{"formula": "B4 Ba1 H1 N5", "sg": "Pnma, No. 62", "xc": "DFT-PBEsol", "Wulff-shape surface energy Σγ_hkl A_hkl/ΣA_hkl [J/m2]": 0.61, "percentage area of the main crystallographic form in the equilibrium habit [%]": 57, "flatness of the equilibrium crystal shape": 1.41, "crystal elongation from the Wulff construction": 3.56, "ECS sphericity": 0.69, "formation energy of a 5-nanometer particle [eV atom⁻¹]": -1.069}